Calculated properties

formula & symmetry & method & remark & E$_{form}$ [eV/atom] \\
\hline
LaCoGe$_2$ & No. 63 & MS2 & doubtful: it includes the strain energy of another functional's geometry & -0.74 \\
Pb$_7$Si$_2$C$_3$ & No. 156 & WC & doubtful: it includes the strain energy of another functional's geometry & 0.77 \\
Ti$_8$Mn$_3$Ag & No. 123 & HSE06 hybrid DFT & doubtful: it includes the strain energy of another functional's geometry & 0.24 \\
PtAl$_4$Si & No. 123 & HSE06 hybrid DFT & - & -0.54 \\